Calculated properties

formula, space group, system, method, result
ScZr2InN, P4/mmm, "neutral missing indium atom, calculated in a cell of 30 atoms", r2SCAN, density of electronic states g(E) within roughly 0.4 eV on either side of the Fermi level 0.597 states/eV per atom
Ta14SiGe, Cmmm, -, r2SCAN, "density of electronic states g(E) within roughly 0.4 eV on either side of the Fermi level 0.893 states/eV per atom; energy of mixing ΔE_mix (reference states: Ta7Ge and Ta7Si, both in space group I4/mmm) 0.248 meV per atom"
LiDySe2, R-3m, -, PBEsol, density of electronic states g(E) within roughly 0.4 eV on either side of the Fermi level 1.165 states/eV per atom; degree of spin polarisation around E_F -94.54 %; largest single-site spin moment (m_max) 4.799 μ_B
Ta2Pt2Se5Te3, P3m1, -, HISS, density of electronic states g(E) within roughly 0.4 eV on either side of the Fermi level 0.306 states/eV per atom
CsTi5Se8, C2/m, "arsenic atom occupying a selenium lattice site (site 3 of 4), site fraction 1/16", PBEsol, density of electronic states g(E) within roughly 0.4 eV on either side of the Fermi level 0.637 states/eV per atom
HfZr2TaS8, C2/m, "Se substituting for S (site 3 of 4), 1 in 16", r2SCAN+D3(BJ), density of electronic states g(E) within roughly 0.4 eV on either side of the Fermi level 0.285 states/eV per atom
RuCoCu2, P4/mmm, -, HISS, density of electronic states g(E) within roughly 0.4 eV on either side of the Fermi level 0.429 states/eV per atom; degree of spin polarisation around E_F -32.21 %; largest single-site spin moment (m_max) 2.212 μ_B
SnGe3, Cm, "silicon atom occupying a germanium lattice site (site 4 of 12), site fraction 1/36", PBEsol, density of electronic states g(E) within roughly 0.4 eV on either side of the Fermi level 0.087 states/eV per atom
2H-metallic silver, -, "substitutional nickel atom, site fraction 1/36", HISS, density of electronic states g(E) within roughly 0.4 eV on either side of the Fermi level 0.254 states/eV per atom
VPt2Pd6, Fmmm, "neutral vanadium on the palladium site (next to 8 Pd, 3 Pt and 1 V), calculated in a cell of 27 atoms", HSE06, density of electronic states g(E) within roughly 0.4 eV on either side of the Fermi level 0.633 states/eV per atom
Y3PdNiCuAl3, P3, "neutral Y-on-Al antisite, 27-atom cell", vdW-DF-cx, density of electronic states g(E) within roughly 0.4 eV on either side of the Fermi level 0.662 states/eV per atom
Ba3Sr3Ca, P63/m, "sodium atom occupying a calcium lattice site, x_Na = 25%", SOGGA11, density of electronic states g(E) within roughly 0.4 eV on either side of the Fermi level 1.584 states/eV per atom